Bi4InTe7 (P-3m1), point defect W(Bi) (site 1 of 2), dopant: W, 8.33% / r2SCAN+D3(BJ) / average DOS within approximately ±0.4 eV of the Fermi level 0.176 states/eV per atom
TiNb2N3 (P-6m2), C substituting for N (next to 6 Nb), 1 in 12 / PBEsol+DMFT / largest local d moment surviving at long times in the paramagnet 0.220 Bohr magnetons / max. instantaneous d moment 1.591 Bohr magnetons
Zr3Co8In (P3m1) / DFT-r2SCAN (remark: doubtful: it includes the strain energy of another functional's geometry) / enthalpy of formation -0.2 eV per atom
AlInPAs (P-4m2), neutral point defect Al(P), vs. pure elements, 32 atoms/cell / DFT-r2SCAN (remark: doubtful) / E_form 3.4 eV